crystal  symmetry  method  theoretical bandgap energy [eV]
In5N2PAs2  Cm  HISS+SOC  0.3